First-principles data

r2SCAN meta-GGA gives Sn at the Σ3 (112)[1-10] symmetric tilt grain boundary in fcc Ir (one solute atom per 0.72 nm²) (remark: not checked against measurements) a free-surface segregation energy, ΔE_seg^FS, relative to substitutional solute in bulk Ir, for the lowest-energy site on either fracture surface (negative = segregation favored) of -2.96 eV.

r2SCAN meta-GGA gives S-segregated Ir(111)/wz-AlN(000-1) coincidence interface, N-terminated (one impurity atom per 0.77 nm², near-coincidence match of 4:3 surface cells, in-plane rotation 30°, misfit accommodated by straining AlN 1% and 1%) (remark: not checked against measurements; an idealized interface, with no sites tried inside the AlN; the fracture surfaces are metastable) a ΔE_seg^s, bulk Ir substitutional site → Ir fracture surface (negative if segregation is favored) of -5.83 eV.

r2SCAN meta-GGA predicts that interfacial Ti in the Ir(111)/Ta-TaN(0001) coincidence interface (Ta-terminated TaN, WC structure type) (one impurity atom per 1.02 nm², near-coincidence match of 16:13 surface cells, in-plane rotation 13.9°, misfit accommodated by straining TaN 2.7% and 2.7%) (remark: not checked against measurements; an idealized interface, with no sites tried inside the TaN; the host has moments that may be an artifact; the conductor would break within itself first) has a ΔE_seg^s, bulk Ir substitutional site → Ir fracture surface (negative if segregation is favored) of -0.27 eV.